DFT-PBEsol predicts that layered hexagonal AlN alloyed with Ca and Sn (8.33% and 8.33% of the cation sublattice, respectively), flat layers imposed (no applied stress, one SQS realization with cell contents Al40Ca4Sn4N48) (remark: not checked against measurements) has a relative energy with respect to the wurtzite phase of 203.4 meV per formula unit.

r²SCAN+rVV10 predicts that rock salt Al0.75Sc0.25N with C on 2.08% of the anion sites and O on 2.08% of the anion sites (stress-free, one quasi-random Al36Sc12CN46O cell) (remark: this method missed its lab check) has a relative energy with respect to the wurtzite phase of 167.2 meV per formula unit.

HSE06 on r²SCAN+rVV10 geometries gives layered hexagonal (held flat) Al0.67Sc0.33N with Zn on 8.33% of the cation sites and Ti on 8.33% of the cation sites (stress-free, one quasi-random Al24Sc16Ti4Zn4N48 cell) (remark: not checked against measurements) a relative energy with respect to the wurtzite phase of 43.5 meV per formula unit.

DFT-r2SCAN gives Y-doped zinc-blende AlN (16.7% of cations replaced) (no applied stress, one SQS realization with cell contents Al40Y8N48) (remark: not checked against measurements) a relative energy with respect to the wurtzite phase of 43.4 meV per formula unit.

HSE06 on r²SCAN+rVV10 geometries gives Mg/Hf co-doped rocksalt AlN with 25% Mg and 25% Hf on the cation sites (no applied stress, one SQS realization with cell contents Al24Mg12Hf12N48) (remark: the same calculation in r2SCAN+rVV10 missed its lab check) a relative energy with respect to the wurtzite phase of -97.7 meV per formula unit.

HSE06 on r²SCAN+rVV10 geometries gives zinc blende Al0.75Sc0.25N with Zn on 4.17% of the cation sites and Hf on 4.17% of the cation sites (stress-free, one quasi-random Al32Sc12Hf2Zn2N48 cell) (remark: not checked against measurements) a relative energy with respect to the wurtzite phase of 112.5 meV per formula unit.

r²SCAN+rVV10 predicts that In/Lu co-doped rocksalt AlN with 8.33% In and 8.33% Lu on the cation sites (no applied stress, one SQS realization with cell contents Al40In4Lu4N48) (remark: this method missed its lab check) has a relative energy with respect to the wurtzite phase of 382.6 meV per formula unit.

HSE06 on r²SCAN+rVV10 geometries predicts that rock-salt AlN with 6.25% of the cations replaced by Ca and 2.08% of the N atoms removed for charge neutrality (no applied stress, one SQS realization with cell contents Al45Ca3N47) (remark: the same calculation in r2SCAN+rVV10 missed its lab check) has a relative energy with respect to the wurtzite phase of 282.1 meV per formula unit.

DFT (LDA) gives sphalerite-structure AlN:(Mg,Ge) with 4.17 at.% Mg and 4.17 at.% Ge relative to all cations (no applied stress, one SQS realization with cell contents Al44Mg2Ge2N48) (remark: not checked against measurements) a relative energy with respect to the wurtzite phase of 52.8 meV per formula unit.

HSE06 on r²SCAN+rVV10 geometries gives Mg/Hf co-doped rocksalt Al0.75Sc0.25N with 4.17% Mg and 4.17% Hf on the cation sites (no applied stress, one SQS realization with cell contents Al32Sc12Hf2Mg2N48) (remark: the same calculation in r2SCAN+rVV10 missed its lab check) a relative energy with respect to the wurtzite phase of 124.7 meV per formula unit.

DFT-r2SCAN gives sphalerite-structure Al0.67Sc0.33N:(Ca,Hf) with 4.17 at.% Ca and 4.17 at.% Hf relative to all cations (no applied stress, one SQS realization with cell contents Al28Sc16Hf2Ca2N48) (remark: not checked against measurements) a relative energy with respect to the wurtzite phase of 123.2 meV per formula unit.

DFT (LDA) gives zinc blende AlN with Hf on 2.08% of the cation sites and C on 2.08% of the anion sites (stress-free, one quasi-random Al47HfCN47 cell) (remark: not checked against measurements) a relative energy with respect to the wurtzite phase of 51.7 meV per formula unit.

HSE06 on r²SCAN+rVV10 geometries gives cation-deficient rocksalt ZnO with 8.33% Y and 4.17% compensating vacancies on the cation sublattice (no applied stress, one SQS realization with cell contents Zn42Y4O48) (remark: the same calculation in r2SCAN+rVV10 missed its lab check) a relative energy with respect to the wurtzite phase of 171.4 meV per formula unit.

DFT (LDA) predicts that B3-type ZnO:La with cation-site occupancies of 4.17% La and 2.08% compensating vacancies (no applied stress, one SQS realization with cell contents Zn45La2O48) (remark: not checked against measurements) has a relative energy with respect to the wurtzite phase of 12.2 meV per formula unit.

r²SCAN+rVV10 gives Ca/Ge co-doped rocksalt GaN with 4.17% Ca and 4.17% Ge on the cation sites (no applied stress, one SQS realization with cell contents Ga44Ca2Ge2N48) (remark: this method missed its lab check) a relative energy with respect to the wurtzite phase of 811.4 meV per formula unit.

r²SCAN+rVV10 predicts that ZnO, layered hexagonal, buckling suppressed by constraint, Sn dopant on 4.17% and compensating V_cation on 4.17% of cation sites (no applied stress, one SQS realization with cell contents Zn44Sn2O48) (remark: not checked against measurements) has a relative energy with respect to the wurtzite phase of 59.4 meV per formula unit.